DFT results

Task: estimate the DFT-r2SCAN result for LiCaSb (Pnma).
Answer: net moment 0.00 μB/atom

Q: What does r²SCAN, from the Fermi surface give for L12 trinickel silicide?
A: The mean plasma frequency is 1.96 eV.

Task: estimate the r²SCAN+rVV10 result for InGe<sub>2</sub>Te<sub>3</sub> (Immm).
Answer: net moment 0.00 μB/atom

Task: estimate the r²SCAN+rVV10 result for Y5AgTe4 (I4/m).
Answer: density 6.19 g/cm³, energy above competing phases 21 meV/atom, cohesive energy 4.80 eV/atom and states at Fermi level 0.33 per eV per atom